First-principles data

Crystal; Symmetry; System; Method; Remark; E_surf [J/m2]
CsCl-type NiAl(110) surface; -; 8.2 Å film; PBE; -; 1.60
Bi3SbS3Te3(010) surface; Cm, monoclinic; 4.2 Å film; PBE; doubtful: it includes the strain energy of another functional's geometry; 0.24
Zr2RuFeSe2(11-20) surface; R3m, rhombohedral; 8.4 Å film; PET-OMat-S (machine-learned potential); -; 1.07
LaBiAl2O6; I-42m; (100) surface, 8.1 Å film; LDA; doubtful: it includes the strain energy of another functional's geometry; 1.53